{"formula": "ThGeS4(213) slab", "sg": "I41/a", "xc": "r2SCAN+rVV10", "remark": "perhaps lowered by a distortion", "E_surf [J/m2]": 0.68}
{"formula": "In2SiTe(110) slab", "sg": "I-42d", "xc": "r2SCAN+rVV10", "E_surf [J/m2]": 0.64}
{"formula": "Ta3Re4Al", "sg": "I4/mmm", "case": "(103) surface", "xc": "PBEsol", "E_surf [J/m2]": 3.54}
{"formula": "Ag2CdSnSe4", "sg": "I-4", "case": "(110) surface", "xc": "r2SCAN+rVV10", "remark": "perhaps lowered by a distortion", "E_surf [J/m2]": 0.56}